| Compound | Space group | Functional | Elastic stiffness coefficient c44 [GPa] | Poisson's ratio from the Hill-averaged bulk and shear moduli | v_L (polycrystal) [km s⁻¹] | Transverse acoustic velocity v_T in polycrystalline form [km s⁻¹] | θ_D from elastic constants [K] |
|---|---|---|---|---|---|---|---|
| Mg₂Cd₂SSe₃ | P3m1 | PET-MAD-S 1.6+D3(BJ) (machine-learned potential) | 15.08 | 0.356 | 4.176 | 1.975 | 222.7 |
| SrAc₂S₂H₄ | I4/mmm | SevenNet-0 (machine-learned potential) | 34.92 | 0.274 | 4.315 | 2.408 | 298.2 |